Simulation summary

Ge$_{4}$Si$_{3}$Sn$_{5}$ (space group Cm, monoclinic) by r2SCAN+SOC (remark: doubtful: it includes the strain energy of another functional's geometry) => ΔE$_{f}$ 0.2 eV/atom